| Compound | Symmetry | Functional | Elastic Debye temperature [K] |
|---|---|---|---|
| Ti3NbNiCu3 | No. 25 | SevenNet-0 (machine-learned potential) | 303.1 |
| Pd3Mg | No. 69 | r²SCAN | 303.1 |
| Sc3ZnC | Cmcm | r²SCAN | 423.4 |
| Mn2IrN | No. 187 | PBEsol | 585.2 |